DFT results

Calculations on Ta2WN3 (tantalum tungsten nitride) in P3, #143 ((0001) in-plane biaxial strain of -3%) with PBEsol yield an electronic DOS in a window of about ±0.4 eV centered on the Fermi energy of 0.401 states/eV per atom, an elastic strain energy of 41.61 meV/atom and a mean in-plane normal stress in the tension-positive convention of -20.22 GPa. With PBEsol, we obtain for Ga4Co4Fe4NbTa3 in P-43m, #215 ((111) in-plane biaxial strain of -1.5%) an electronic DOS in a window of about ±0.4 eV centered on the Fermi energy of 0.613 states/eV per atom, a degree of spin polarisation around EF of 49.17 %, a highest spin moment of any atom of 0.566 μ_B and a mean in-plane normal stress in the tension-positive convention of -6.813 GPa. With PBEsol, we obtain for CaCu4Sb12 (calcium copper antimonide) in Im-3, #204 an electronic DOS in a window of about ±0.4 eV centered on the Fermi energy of 0.413 states/eV per atom. Calculations on TiCo6Ge6 in P6/mmm (-3% uniaxial strain along [11-20]) with mBEEF yield an electronic DOS in a window of about ±0.4 eV centered on the Fermi energy of 0.572 states/eV per atom. With HSE06, we obtain for Sn3As2Se6 in P-31m, #162 an electronic DOS in a window of about ±0.4 eV centered on the Fermi energy of 0.134 states/eV per atom. With PBEsol, we obtain for TaCd12 in Im-3 an electronic DOS in a window of about ±0.4 eV centered on the Fermi energy of 0.415 states/eV per atom. Calculations on Mg6MnAs2 (magnesium manganese arsenide) in P3, #143 with r2SCAN+SOC yield an electronic DOS in a window of about ±0.4 eV centered on the Fermi energy of 0.448 states/eV per atom, a highest spin moment of any atom of 4.035 μ_B and a max. abs. orbital moment on a single atom of 0.013 μ_B. With PBEsol, we obtain for Zr3Hf2TiGe2P in Amm2 (Amm2 order with 33% unlike pairs) an electronic DOS in a window of about ±0.4 eV centered on the Fermi energy of 0.460 states/eV per atom and a relative energy vs. the Amm2 ordering with 67% heteroatomic pairs of 4.082 meV/atom. Calculations on Nb2WVS8 (niobium tungsten vanadium sulfide) in Cmmm, #65 with AM05 yield an electronic DOS in a window of about ±0.4 eV centered on the Fermi energy of 0.655 states/eV per atom, a degree of spin polarisation around EF of 11.88 % and a highest spin moment of any atom of 1.168 μ_B. Calculations on Ba2Nb5O9 in P4/mmm (+3% biaxial strain in the (001) plane) with HSE06 yield an electronic DOS in a window of about ±0.4 eV centered on the Fermi energy of 0.129 states/eV per atom, an elastic strain energy of 30.60 meV/atom and a mean in-plane normal stress in the tension-positive convention of 11.62 GPa. With r2SCAN, we obtain for intermetallic HfVNi4 in Pmmn, #59 an electronic DOS in a window of about ±0.4 eV centered on the Fermi energy of 0.665 states/eV per atom. Calculations on WTiS2Se2 in P-3m1, #164 ((0001) in-plane biaxial strain of +1%) with HSE06+D3(BJ) yield an electronic DOS in a window of about ±0.4 eV centered on the Fermi energy of 0.158 states/eV per atom, an elastic strain energy of 2.921 meV/atom and a mean in-plane normal stress in the tension-positive convention of 2.492 GPa. With HLE17, we obtain for Mg2CdSnSe4 in C2 an electronic DOS in a window of about ±0.4 eV centered on the Fermi energy of 0.036 states/eV per atom. Calculations on SnPt3Te8 in P2/m (-4.5% biaxial strain in the (010) plane) with SCAN yield an electronic DOS in a window of about ±0.4 eV centered on the Fermi energy of 0.340 states/eV per atom. Calculations on WTiMo2S8 in Imm2 with TASK yield an electronic DOS in a window of about ±0.4 eV centered on the Fermi energy of 0.222 states/eV per atom. With r2SCAN, we obtain for intermetallic VNi3 in R-3m, #166 (remark: doubtful: the average over energy may be far from the value at the Fermi level itself, and can even change the other way) an electronic DOS in a window of about ±0.4 eV centered on the Fermi energy of 1.030 states/eV per atom. Calculations on TaWMo2S8 (tantalum tungsten molybdenum sulfide) in Cm, #8 with GFN1-xTB (tight binding) yield an electronic DOS in a window of about ±0.4 eV centered on the Fermi energy of 0.364 states/eV per atom. With HSE06, we obtain for intermetallic PtAu15 in P-6m2, #187 an electronic DOS in a window of about ±0.4 eV centered on the Fermi energy of 0.269 states/eV per atom. Calculations on intermetallic Ti6NbAl5 in P2/m, #10 with EV93 yield an electronic DOS in a window of about ±0.4 eV centered on the Fermi energy of 0.827 states/eV per atom. With SCAN+rVV10, we obtain for intermetallic Y2Pt10In3Ga in Amm2, #38 (in the Y2Pt10Al3Ga lattice) an electronic DOS in a window of about ±0.4 eV centered on the Fermi energy of 0.267 states/eV per atom. With r2SCAN+rVV10, we obtain for Ta2Ni2GeSi in Pmc21 an electronic DOS in a window of about ±0.4 eV centered on the Fermi energy of 0.528 states/eV per atom. Calculations on Ti6C3S2 in C2/m (-1% biaxial strain in the (100) plane) with HSEsol yield an electronic DOS in a window of about ±0.4 eV centered on the Fermi energy of 0.351 states/eV per atom, an elastic strain energy of 2.619 meV/atom and a mean in-plane normal stress in the tension-positive convention of -3.332 GPa. Calculations on TaNb3W2Mo6 in Immm (at 12 GPa) with PBEsol yield an electronic DOS in a window of about ±0.4 eV centered on the Fermi energy of 0.487 states/eV per atom. Calculations on ordered PbGe0.25Si1.75 in P3m1, #156 (at 4 gigapascals) with r2SCAN (remark: doubtful: the cell's symmetry or starting geometry may have kept it from a lower structure) yield an electronic DOS in a window of about ±0.4 eV centered on the Fermi energy of 0.395 states/eV per atom. Calculations on Ni2AgS4 (nickel silver sulfide) in P2/m, #10 ((001) in-plane biaxial strain of -1.6%) with r2SCAN yield an electronic DOS in a window of about ±0.4 eV centered on the Fermi energy of 0.358 states/eV per atom, an elastic strain energy of 3.793 meV/atom and a mean in-plane normal stress in the tension-positive convention of -2.078 GPa. Calculations on ordered V3Te0.5Se0.5 in P3, #143 with vdW-DF3-opt2 yield an electronic DOS in a window of about ±0.4 eV centered on the Fermi energy of 0.661 states/eV per atom. Calculations on intermetallic FeSnPb in Ima2, #46 (moments aligned ferromagnetically) with BLYP yield an electronic DOS in a window of about ±0.4 eV centered on the Fermi energy of 0.768 states/eV per atom, a degree of spin polarisation around EF of -33.64 % and a highest spin moment of any atom of 2.339 μ_B. With r2SCAN, we obtain for Ni3PdTi2HfP4 in Pm, #6 (at 4 gigapascals) an electronic DOS in a window of about ±0.4 eV centered on the Fermi energy of 0.329 states/eV per atom. Calculations on Co5Si6 (cobalt silicide) in Immm, #71 with HSE06 yield an electronic DOS in a window of about ±0.4 eV centered on the Fermi energy of 0.133 states/eV per atom, a degree of spin polarisation around EF of 30.79 % and a highest spin moment of any atom of 1.262 μ_B. With HISS+SOC, we obtain for PbSi5Ge6 in P3m1 (at 1.5 GPa) an electronic DOS in a window of about ±0.4 eV centered on the Fermi energy of 0.107 states/eV per atom. With r2SCAN, we obtain for In4Cu4Pd4Ti2ZrHf in I-42m, #121 (in the HfZrTi2Pd4Cu4Al4 lattice) an electronic DOS in a window of about ±0.4 eV centered on the Fermi energy of 0.398 states/eV per atom. With vdW-DF-cx, we obtain for Nb3WFe2 in P4/mmm (no spin) an electronic DOS in a window of about ±0.4 eV centered on the Fermi energy of 1.085 states/eV per atom.